Relaxed structures from a DFT study of C on Si's site next to Cl on C's site in SiC (P63mc)

They can include metastable forms and reference structures, such as a clean host or a free molecule. Learned potentials proposed many of the starting structures, and made any amorphous part.

A periodic cell (C80ClSi79, charge +2, net moment 1 μB), relaxed in HSE06:
160
Lattice="-6.1558 10.6622 0 7.6948 -2.6655 -10.0772 -12.3116 -5.3311 0" pbc="T T T"
Si 0.008 -5.332 -10.073
Si 1.545 -2.668 -10.076
Si 4.625 -2.671 -10.066
Si -9.232 0.002 -10.066
Si -7.705 2.655 -10.06
Si 1.542 2.662 -10.073
Si -3.075 5.331 -10.076
Si 0.001 5.334 -10.062
C -6.176 -5.311 -8.216
C -3.059 -5.312 -8.213
C -7.701 -2.656 -8.191
C -4.615 -2.66 -8.188
C -1.529 -2.663 -8.193
C 1.552 -2.668 -8.186
C 4.643 -2.672 -8.155
C -9.244 0.016 -8.17
C -6.155 0.006 -8.199
C -3.077 0.001 -8.2
C -0.001 0.002 -8.204
C 3.081 0.001 -8.191
C -10.774 2.672 -8.214
C -7.72 2.662 -8.153
C -4.624 2.659 -8.197
C -1.54 2.662 -8.2
C 1.539 2.663 -8.189
C -6.153 5.332 -8.186
C -3.072 5.329 -8.189
C 0.01 5.343 -8.168
Si -4.618 -6.198 -7.902
Si 0.013 -3.551 -7.56
Si -6.163 -3.527 -7.577
Si -3.068 -3.528 -7.577
Si -7.699 -0.874 -7.562
Si -4.617 -0.875 -7.565
Si -1.536 -0.88 -7.569
Si 1.537 -0.888 -7.568
Si 4.606 -0.891 -7.567
Si -6.165 1.776 -7.556
Si -3.081 1.777 -7.565
Si -0.002 1.775 -7.564
Si 3.074 1.779 -7.56
Si -7.682 4.443 -7.565
Si -4.61 4.438 -7.565
Si -1.534 4.44 -7.559
Si -3.063 7.103 -7.553
Si -9.275 1.784 -7.507
Si 1.539 4.432 -7.548
Si 0.04 7.111 -7.507
C -7.702 -6.217 -5.663
C -9.234 -3.557 -5.662
C -6.169 -3.506 -5.671
C -3.058 -3.505 -5.672
C -10.772 -0.915 -5.658
C -7.706 -0.864 -5.666
C -4.623 -0.874 -5.668
C -1.537 -0.869 -5.672
C 1.534 -0.892 -5.67
C -6.209 1.787 -5.663
C -3.095 1.781 -5.669
C -0.006 1.774 -5.668
C -4.603 4.442 -5.668
C -1.53 4.44 -5.665
Cl -10.771 4.46 -5.671
C -7.681 4.452 -5.661
C -6.132 7.114 -5.662
C -3.019 7.109 -5.661
C -12.126 1.792 -5.556
C -9.42 1.801 -5.558
Si -7.729 -2.62 -5.035
Si -4.615 -2.63 -5.027
Si -1.495 -2.618 -5.037
Si -12.294 -0.032 -5.019
Si -9.26 -0.016 -5.016
Si -6.166 0.012 -5.035
Si -3.082 0.01 -5.042
Si -0.001 0.007 -5.042
Si 3.042 0.003 -5.035
Si -13.778 2.653 -5.012
Si -7.763 2.659 -5.014
Si -4.639 2.665 -5.04
Si -1.547 2.662 -5.044
Si 1.53 2.653 -5.038
Si -6.108 5.34 -5.033
Si -3.059 5.328 -5.039
Si -4.581 7.997 -5.038
Si -6.427 -5.147 -4.933
Si -8.958 5.518 -4.933
C -10.774 2.086 -4.826
C -10.772 2.574 -3.336
C -3.08 -0.003 -3.154
C 0 -0.004 -3.152
C -4.624 2.661 -3.153
C -1.546 2.658 -3.154
C -3.077 5.328 -3.152
C -4.607 7.995 -3.151
C -9.235 -5.337 -3.149
C -10.773 -2.676 -3.148
C -7.693 -2.671 -3.148
C -4.613 -2.66 -3.15
C -12.317 -0.025 -3.14
C -9.227 -0.022 -3.139
C -6.154 -0.002 -3.149
C -13.851 2.657 -3.145
C -7.692 2.659 -3.148
C -12.316 5.333 -3.14
C -9.227 5.336 -3.14
C -6.149 5.332 -3.147
C -7.688 7.998 -3.149
Si -12.294 3.51 -2.576
Si -9.249 3.511 -2.577
Si -10.776 -4.449 -2.523
Si -7.722 -4.437 -2.486
Si -12.318 -1.793 -2.525
Si -9.232 -1.786 -2.518
Si -6.157 -1.772 -2.513
Si -3.071 -1.77 -2.513
Si -10.773 0.846 -2.527
Si -13.849 0.873 -2.517
Si -7.693 0.877 -2.516
Si -4.615 0.886 -2.515
Si -1.544 0.883 -2.53
Si -15.387 3.55 -2.512
Si -6.154 3.551 -2.518
Si -3.085 3.552 -2.532
Si -10.772 6.239 -2.514
Si -7.664 6.233 -2.487
Si -4.607 6.221 -2.514
Si -6.145 8.883 -2.522
C -12.293 3.541 -0.669
C -9.252 3.541 -0.671
C -10.771 -4.446 -0.627
C -12.312 -1.781 -0.629
C -9.22 -1.778 -0.629
C -6.152 -1.78 -0.622
C -13.851 0.884 -0.625
C -10.77 0.881 -0.631
C -7.688 0.885 -0.626
C -4.608 0.884 -0.616
C -1.54 0.887 -0.631
C -15.388 3.553 -0.618
C -6.159 3.554 -0.627
C -3.091 3.561 -0.636
C -13.857 6.212 -0.606
C -10.774 6.219 -0.633
C -7.694 6.22 -0.61
C -4.618 6.224 -0.619
C -9.228 8.884 -0.618
C -6.154 8.875 -0.628
Si -1.56 2.676 -0.053
Si -10.755 -2.657 -0.049
Si -12.311 0.001 -0.01
Si -9.225 0.002 -0.008
Si -0.002 -0.017 -0.045
Si -13.843 2.663 -0.015
Si -10.771 2.656 -0.012
Si -7.7 2.664 -0.019
Si -4.622 2.664 -0.005
Si -12.307 5.317 -0.012
Si -9.239 5.32 -0.014
Si -3.082 5.336 -0.005

A periodic cell (C80ClSi79, charge +1), relaxed in HSE06:
160
Lattice="-6.1558 10.6622 0 7.6948 -2.6655 -10.0772 -12.3116 -5.3311 0" pbc="T T T"
Si 0.007 -5.332 -10.076
Si 4.623 -2.67 -10.069
Si -9.23 0.003 -10.066
Si -7.702 2.657 -10.064
Si 0.001 5.335 -10.062
C -6.173 -5.313 -8.211
C -3.062 -5.315 -8.208
C -7.701 -2.656 -8.191
C -4.617 -2.66 -8.191
C -1.53 -2.664 -8.196
C 1.551 -2.667 -8.188
C 4.639 -2.67 -8.164
C -9.244 0.018 -8.174
C -6.158 0.006 -8.198
C -3.078 0 -8.203
C -0.001 0.002 -8.204
C 3.08 0.002 -8.193
C -10.774 2.67 -8.215
C -7.715 2.664 -8.162
C -4.622 2.661 -8.199
C -1.539 2.664 -8.201
C 1.539 2.663 -8.195
C -6.152 5.332 -8.187
C -3.071 5.329 -8.191
C 0.009 5.345 -8.173
Si -4.618 -6.205 -7.88
Si -6.162 -3.527 -7.576
Si -3.07 -3.529 -7.578
Si 0.012 -3.55 -7.562
Si -7.704 -0.873 -7.55
Si -4.619 -0.875 -7.566
Si -1.538 -0.881 -7.572
Si 1.537 -0.888 -7.569
Si 4.606 -0.892 -7.566
Si -6.165 1.777 -7.558
Si -3.08 1.776 -7.567
Si -0.002 1.776 -7.565
Si 3.073 1.781 -7.561
Si -7.681 4.442 -7.564
Si -4.608 4.439 -7.565
Si -3.063 7.104 -7.554
Si -9.268 1.788 -7.499
Si -1.529 4.442 -7.549
Si 1.539 4.434 -7.549
Si 0.034 7.114 -7.498
C -7.705 -6.214 -5.663
C -9.236 -3.556 -5.664
C -6.166 -3.511 -5.673
C -3.063 -3.509 -5.674
C -10.773 -0.923 -5.671
C -7.72 -0.864 -5.659
C -4.626 -0.874 -5.669
C -1.539 -0.871 -5.673
C 1.535 -0.891 -5.671
C -6.206 1.788 -5.666
C -3.094 1.78 -5.671
C -0.006 1.772 -5.669
C -4.601 4.444 -5.669
C -1.519 4.441 -5.66
C -7.677 4.457 -5.662
C -6.132 7.116 -5.664
C -3.021 7.11 -5.663
C -12.153 1.794 -5.574
C -9.39 1.807 -5.577
Cl -10.771 4.393 -5.642
Si -7.732 -2.615 -5.038
Si -4.618 -2.631 -5.031
Si -1.498 -2.622 -5.039
Si -12.255 0.009 -5.007
Si -9.307 0.029 -5.002
Si -6.18 0.009 -5.04
Si -3.085 0.011 -5.045
Si -0.001 0.007 -5.044
Si 3.044 0.006 -5.036
Si -13.769 2.65 -5.022
Si -7.77 2.656 -5.024
Si -4.638 2.665 -5.044
Si -1.544 2.67 -5.047
Si 1.529 2.66 -5.043
Si -6.109 5.341 -5.034
Si -3.047 5.326 -5.042
Si -4.579 7.997 -5.041
Si -6.421 -5.153 -4.937
Si -8.966 5.509 -4.937
C -10.771 1.892 -4.756
C -10.772 2.595 -3.31
C -4.614 -2.659 -3.152
C -6.153 0.001 -3.151
C -3.079 -0.002 -3.156
C 0 -0.003 -3.154
C -7.697 2.662 -3.152
C -4.624 2.663 -3.155
C -1.546 2.656 -3.154
C -3.078 5.331 -3.154
C -7.687 8.001 -3.152
C -4.605 7.997 -3.153
C -9.236 -5.335 -3.15
C -10.773 -2.673 -3.15
C -7.694 -2.67 -3.148
C -12.33 -0.029 -3.131
C -9.214 -0.025 -3.129
C -13.846 2.66 -3.149
C -12.32 5.338 -3.141
C -9.223 5.341 -3.142
C -6.149 5.334 -3.148
Si -10.773 0.865 -2.59
Si -12.281 3.511 -2.577
Si -9.262 3.513 -2.579
Si -10.776 -4.445 -2.525
Si -7.721 -4.434 -2.492
Si -12.319 -1.787 -2.526
Si -9.232 -1.78 -2.519
Si -6.159 -1.77 -2.517
Si -3.071 -1.769 -2.516
Si -13.846 0.874 -2.519
Si -7.696 0.878 -2.518
Si -4.616 0.888 -2.521
Si -1.544 0.885 -2.532
Si -15.381 3.551 -2.517
Si -6.159 3.552 -2.523
Si -3.084 3.554 -2.534
Si -10.772 6.238 -2.518
Si -7.666 6.234 -2.493
Si -4.606 6.222 -2.517
Si -6.144 8.885 -2.524
C -12.294 3.542 -0.666
C -9.251 3.543 -0.668
C -10.772 -4.447 -0.628
C -12.313 -1.784 -0.628
C -9.222 -1.781 -0.627
C -6.152 -1.779 -0.624
C -13.852 0.886 -0.625
C -10.771 0.875 -0.645
C -7.688 0.886 -0.626
C -4.61 0.885 -0.621
C -1.541 0.886 -0.632
C -15.387 3.554 -0.622
C -6.159 3.554 -0.632
C -3.089 3.561 -0.636
C -13.855 6.213 -0.61
C -10.774 6.219 -0.635
C -7.694 6.221 -0.614
C -4.618 6.225 -0.622
C -9.229 8.884 -0.621
C -6.154 8.876 -0.631
Si -10.758 -2.659 -0.046
Si -12.304 0.004 -0.018
Si -9.235 0.005 -0.016
Si -6.152 0 -0.001
Si -0.001 -0.017 -0.041
Si -10.772 2.646 -0.022
Si -13.842 2.664 -0.015
Si -7.702 2.665 -0.021
Si -4.622 2.665 -0.008
Si -1.557 2.674 -0.05
Si -12.307 5.316 -0.014
Si -9.239 5.319 -0.014
Si -6.152 5.328 0
Si -3.08 5.338 -0.005
Si -10.769 7.996 0

A periodic cell (C80ClSi79, net moment 1 μB), relaxed in HSE06:
160
Lattice="-6.1558 10.6622 0 7.6948 -2.6655 -10.0772 -12.3116 -5.3311 0" pbc="T T T"
Si -0.001 -5.331 -10.076
Si 4.625 -2.669 -10.07
Si -9.235 0.007 -10.067
Si -7.705 2.658 -10.064
Si 0.006 5.339 -10.063
C -6.206 -5.294 -8.207
C -3.03 -5.296 -8.203
C -7.702 -2.654 -8.191
C -4.617 -2.663 -8.19
C -1.529 -2.66 -8.195
C 1.551 -2.668 -8.188
C 4.642 -2.668 -8.164
C -9.241 0.015 -8.174
C -6.158 0.006 -8.197
C -3.08 -0.001 -8.202
C -0.002 0.003 -8.204
C 3.076 0.001 -8.193
C -10.774 2.629 -8.212
C -7.718 2.666 -8.16
C -4.623 2.66 -8.197
C -1.541 2.662 -8.201
C 1.539 2.662 -8.196
C -6.149 5.331 -8.186
C -3.07 5.329 -8.19
C 0.006 5.341 -8.172
Si -4.618 -6.207 -8.142
Si 0.009 -3.551 -7.563
Si -6.167 -3.535 -7.572
Si -3.067 -3.535 -7.574
Si -7.706 -0.875 -7.552
Si -4.621 -0.88 -7.567
Si -1.538 -0.882 -7.573
Si 1.537 -0.887 -7.571
Si 4.611 -0.884 -7.563
Si -6.17 1.779 -7.558
Si -3.082 1.775 -7.568
Si -0.001 1.776 -7.566
Si 3.076 1.779 -7.563
Si -7.687 4.45 -7.559
Si -4.608 4.441 -7.565
Si -1.529 4.441 -7.551
Si 1.54 4.436 -7.551
Si -3.059 7.106 -7.555
Si -9.277 1.787 -7.495
Si 0.042 7.114 -7.495
C -7.699 -6.215 -5.659
C -9.235 -3.557 -5.666
C -6.166 -3.51 -5.667
C -3.064 -3.506 -5.667
C -10.773 -0.924 -5.673
C -7.721 -0.865 -5.659
C -4.628 -0.873 -5.67
C -1.538 -0.872 -5.674
C 1.537 -0.891 -5.672
C -6.208 1.788 -5.665
C -3.094 1.78 -5.672
C -0.006 1.772 -5.671
C -4.604 4.444 -5.668
C -1.52 4.44 -5.662
C -7.681 4.457 -5.655
C -6.133 7.116 -5.664
C -3.021 7.11 -5.663
C -12.155 1.794 -5.571
C -9.388 1.806 -5.572
Cl -10.77 4.416 -5.634
Si -7.727 -2.619 -5.038
Si -4.618 -2.632 -5.03
Si -1.503 -2.625 -5.039
Si -12.254 0.012 -5.008
Si -9.307 0.03 -5.001
Si -6.182 0.009 -5.041
Si -3.086 0.009 -5.048
Si 0 0.006 -5.045
Si 3.054 0.004 -5.039
Si -13.767 2.652 -5.022
Si -7.773 2.658 -5.023
Si -4.64 2.665 -5.045
Si -1.544 2.67 -5.047
Si 1.531 2.659 -5.044
Si -6.117 5.34 -5.034
Si -3.048 5.326 -5.043
Si -4.579 7.997 -5.042
Si -6.383 -5.171 -4.947
Si -9.005 5.492 -4.946
C -10.771 1.89 -4.752
C -10.772 2.593 -3.306
C -9.233 -5.336 -3.156
C -10.773 -2.674 -3.153
C -6.155 0.001 -3.151
C -3.082 -0.004 -3.162
C 0 -0.003 -3.157
C -4.625 2.663 -3.157
C -1.547 2.656 -3.158
C -3.078 5.331 -3.156
C -7.687 8.002 -3.152
C -4.605 7.996 -3.155
C -7.695 -2.671 -3.149
C -4.615 -2.658 -3.149
C -12.332 -0.028 -3.137
C -9.214 -0.027 -3.129
C -13.846 2.659 -3.147
C -7.698 2.662 -3.149
C -12.322 5.34 -3.136
C -9.22 5.344 -3.137
C -6.149 5.335 -3.147
Si -10.774 0.864 -2.592
Si -12.28 3.514 -2.577
Si -9.264 3.516 -2.578
Si -10.772 -4.447 -2.526
Si -7.719 -4.436 -2.493
Si -12.319 -1.784 -2.527
Si -9.232 -1.782 -2.516
Si -6.161 -1.771 -2.516
Si -3.072 -1.77 -2.516
Si -13.846 0.873 -2.519
Si -7.698 0.877 -2.517
Si -4.617 0.887 -2.521
Si -1.546 0.883 -2.532
Si -15.381 3.552 -2.517
Si -6.159 3.552 -2.523
Si -3.083 3.554 -2.531
Si -10.773 6.235 -2.516
Si -7.668 6.234 -2.493
Si -4.606 6.222 -2.516
Si -6.144 8.885 -2.521
C -12.295 3.542 -0.664
C -9.251 3.544 -0.667
C -10.759 -4.454 -0.641
C -12.313 -1.767 -0.642
C -9.227 -1.784 -0.631
C -6.154 -1.78 -0.623
C -13.852 0.887 -0.625
C -10.77 0.876 -0.645
C -7.69 0.886 -0.625
C -4.612 0.885 -0.621
C -1.553 0.879 -0.646
C -15.387 3.554 -0.622
C -6.158 3.554 -0.631
C -3.086 3.558 -0.642
C -13.855 6.213 -0.609
C -10.774 6.219 -0.632
C -7.693 6.222 -0.613
C -4.616 6.225 -0.622
C -9.23 8.883 -0.621
C -6.153 8.879 -0.636
Si -10.78 -2.671 -0.031
Si -12.304 0.002 -0.019
Si -9.238 -0.003 -0.017
Si -6.153 0 -0.001
Si -0.001 0.006 -0.028
Si -10.772 2.644 -0.022
Si -13.845 2.663 -0.015
Si -7.701 2.664 -0.021
Si -4.616 2.666 -0.009
Si -1.535 2.663 -0.036
Si -12.309 5.317 -0.013
Si -9.237 5.32 -0.014
Si -6.151 5.329 -0.001
Si -3.078 5.332 -0.006
Si -10.769 7.996 0.001
